Task: estimate the HSE06-D3(BJ)//r2SCAN+rVV10 with a ωB97M-V cluster correction result for the etch step (*Si)(*SiH)2SiH + HF(g) + HF(g) → (*Si)(*SiH)2SiF + HF(g) + H2(g) (HF replacing H, with a second HF as the proton's relay) on (110) surface of silicon with every outermost atom terminated by a single hydrogen atom (1.25 nm² surface cell) (remark: r2SCAN+rVV10 missed its lab check on barriers).
Answer: activation barrier (from the adsorbed state) 1.52 eV, transition-state energy (relative to the separated reactants) 1.09 eV and reverse barrier (from the adsorbed products) 2.34 eV

Task: estimate the rev-vdW-DF2//r2SCAN+rVV10 result for the etch step (*O)SiF3 + CH2F2(g) → *OCH2F + SiF4(g) (CH2F2 breaking the last Si-O back bond; once the site has reacted with 2 HF) on amorphous SiO<sub>2</sub> with a surface OH concentration of 4.1 × 10¹⁴ cm⁻² (Si center with bond distances of 1.56, 1.57 and 1.57 Å to F and 1.60 Å to O before reaction, 1.60 Å bond cleaved, 1.45 nm² simulation cell) (remark: r2SCAN+rVV10 missed its lab check on barriers; one patch of a glass that a learned potential made; one site of one small amorphous model; the surface is metastable, as it has a lower form).
Answer: activation barrier (from the adsorbed state) 1.98 eV, transition-state energy (relative to the separated reactants) 1.70 eV, reverse barrier (from the adsorbed products) 1.88 eV and overall barrier (largest rise from any state to a later one, desorption included) 1.98 eV

Task: estimate the HSE06-D3(BJ)//r2SCAN+rVV10 result for the reaction N-H* + ZnEt2 → N-ZnEt* + C2H6 (first ligand exchange) on β-Si<sub>3</sub>N<sub>4</sub>(0001) terminated with 6.0 NH<sub>2</sub> and 6.0 NH groups per nm² (1.50 nm² surface cell) (remark: r2SCAN+rVV10 missed its lab check on barriers).
Answer: activation barrier (from the adsorbed state) 1.30 eV, transition-state energy (relative to the separated reactants) 0.53 eV, reverse barrier (from the adsorbed products) 1.78 eV and overall barrier (largest rise from any state to a later one, desorption included) 1.30 eV

Q: What does optB88-vdW//r2SCAN+rVV10 give for the reaction O-H* + PH2(tBu) → O-PH(tBu)* + H2 (PH2(tBu) = (tert-butyl)phosphine) on amorphous HfO<sub>2</sub> with 6.7×10¹⁴ OH/cm² (1.19 nm² supercell) (remark: r2SCAN+rVV10 missed its lab check on barriers; one patch of a glass that a learned potential made; other bonds change too)?
A: The activation barrier (from the adsorbed state) is 2.17 eV and the transition-state energy (relative to the separated reactants) is 1.09 eV.

Task: estimate the rev-vdW-DF2//r2SCAN+rVV10 result for the etch step HF(g) → F (on 1 Ag) + H (on 3 Ag) (HF breaking its H-F bond) on adsorbate-free Ag(111) (1.15 nm² surface cell) (remark: not checked against measurements).
Answer: activation barrier (from the adsorbed state) 1.22 eV, transition-state energy (relative to the separated reactants) 1.08 eV and reverse barrier 0.41 eV

Task: estimate the HSE06-D3(BJ)//r2SCAN+rVV10 result for the reaction SiH3CH3(g) → SiH2CH3* + H* (dissociative adsorption) at the two atoms of one dimer (bare Si and bare Si) on clean Si0.5Ge0.5(001)-2×1, strained to the lattice of Si (−2.0%) (2.36 nm² cell) (remark: r2SCAN+rVV10 missed its lab check on barriers; one random arrangement of the alloy).
Answer: activation barrier (from the adsorbed state) 0.34 eV, transition-state energy (relative to the separated reactants) -0.28 eV, reverse barrier 2.09 eV and overall barrier (largest rise from any state to a later one) 0.34 eV

Task: estimate the RPBE//r2SCAN+rVV10 result for the reaction Ti(NMe2)4 → Ti(NMe2)3* + NMe2* (dissociative adsorption) on bare W(110) (1.13 nm² cell) (remark: r2SCAN+rVV10 missed its lab check on barriers).
Answer: activation barrier (from the adsorbed state) 0.52 eV, transition-state energy (relative to the separated reactants) 0.42 eV and reverse barrier 0.26 eV